First-principles data

formula  symmetry  functional  remark  energy relative to the composition-weighted average of LiYF4 and LiLuF4 in their I41/a forms [meV per atom]
F8 Li2 Lu1 Y1  I-4, tetragonal  WC  doubtful: it includes the strain energy of another functional's geometry  0.211